Computed values

Within HSE06, a neutral Bi vacancy in a sheet of BiSeBr (36-atom cell, from the pure elements) is found to have a defect formation energy of 4.43 eV.
Within r2SCAN, an I dopant on a Se site (I_{Se}) (next to 3 Cr and 1 Ni) in NiCr4InSe8 (space group I-4m2, No. 119) (1 in 16) (remark: doubtful) is found to have a N(E) within ~0.4 eV of EF of 0.280 states/eV per atom, a spin polarization P close to the Fermi level of 91.42 %, a cell spin magnetic moment of 22.96 μ_B and a maximum spin magnetic moment on a single atom of 3.206 μ_B.